Simulation summary

trinickel silicide (Pm-3m), diffusion of interstitial chromium / r²SCAN / Bader charge of Cr (at the transition state) 0.45 e / magnetic moment of Cr (at the transition state) 1.76 μB / relaxation volume (at the transition state) 22.4 Å³ / shortest Cr-Ni distance (at the transition state) 2.09 Å / shortest Cr-Si distance (at the transition state) 2.25 Å
Mo3Al (Pm-3n), vacancy-mediated migration of chromium, occupying the Mo lattice site, associated with a missing Mo atom / r²SCAN / Bader charge of Cr (at the transition state) 0.06 e / magnetic moment of Cr (at the transition state) 1.04 μB / relaxation volume (at the transition state) -4.6 Å³ / shortest Cr-Mo distance (at the transition state) 2.41 Å / shortest Cr-Al distance (at the transition state) 2.64 Å
tungsten (Pm-3n), vacancy-mediated migration of chromium, occupying the W lattice site, associated with a missing W atom / r²SCAN / Bader charge of Cr (in the lowest state) 0.27 e / magnetic moment of Cr (in the lowest state) 0 μB / relaxation volume (in the lowest state) -10.8 Å³ / shortest Cr-W distance (in the lowest state) 2.75 Å
iridium monosilicide (Pnma), diffusion of interstitial chromium, c > a > b / r²SCAN / Bader charge of Cr (at the transition state) 0.94 e / magnetic moment of Cr (at the transition state) 2.89 μB / relaxation volume (at the transition state) 17.1 Å³ / shortest Cr-Si distance (at the transition state) 2.37 Å / shortest Cr-Ir distance (at the transition state) 2.45 Å